Y$_{3}$C$_{2}$ (space group C2/m) | optPBE-vdW | density of states within about 0.4 eV of the Fermi energy: 0.483 states/eV per atom